Calculated properties

Calculations on Y₂AgS in Cmcm with r²SCAN yield a real part of the dielectric function at 633 nm of -8.6 and an ε2 at 633 nm of 9.3.
Calculations on La₅CS₄ in I4/m with r²SCAN yield a real part of the dielectric function at 633 nm of 1.3 and an ε2 at 633 nm of 3.4.
With r²SCAN, we obtain for SrRhZn11 in C2/m a real part of the dielectric function at 633 nm of -11 and an ε2 at 633 nm of 19.
Calculations on Ti₄SnN₂Se in P6̄m2 with r²SCAN yield a real part of the dielectric function at 633 nm of -0.92 and an ε2 at 633 nm of 18.
Calculations on MgAg₅ in Cmmm with r²SCAN yield a real part of the dielectric function at 633 nm of -18 and an ε2 at 633 nm of 2.1.
With r²SCAN, we obtain for FeRhPt₂ in P4/mmm a real part of the dielectric function at 633 nm of -12 and an ε2 at 633 nm of 32.
Calculations on LiLaBi2 in P4/nmm with r2SCAN+rVV10 yield a real part of the dielectric function at 633 nm of 8.0 and an ε2 at 633 nm of 11.
With r2SCAN+rVV10, we obtain for Ba2TiSeS3 in Immm a real part of the dielectric function at 633 nm of 12 and an ε2 at 633 nm of 13.
Calculations on Cu2RhSeS2 in C2/m with r²SCAN yield a real part of the dielectric function at 633 nm of 4.3 and an ε2 at 633 nm of 12.
Calculations on AgSn₅As₄ in I4/mmm with r²SCAN yield a real part of the dielectric function at 633 nm of -19 and an ε2 at 633 nm of 36.
With r²SCAN, we obtain for YScPt₄In₂ in P6̄m2 a real part of the dielectric function at 633 nm of -1.2 and an ε2 at 633 nm of 12.
With r²SCAN, we obtain for Ag₂Au₂Ga₃ in C2/m a real part of the dielectric function at 633 nm of -13 and an ε2 at 633 nm of 23.
Calculations on ScMnZn₄ in F4̄3m with r²SCAN yield a real part of the dielectric function at 633 nm of -8.5 and an ε2 at 633 nm of 19.
Calculations on Pt₈Ga₂Ge in C2/m with r²SCAN yield a real part of the dielectric function at 633 nm of -3.9 and an ε2 at 633 nm of 22.
Calculations on La₂PdGa₂ in C2/m with r²SCAN yield a real part of the dielectric function at 633 nm of 0.00 and an ε2 at 633 nm of 24.
Calculations on YPtSi₃ in P2/m with r²SCAN yield a real part of the dielectric function at 633 nm of 5.6 and an ε2 at 633 nm of 16.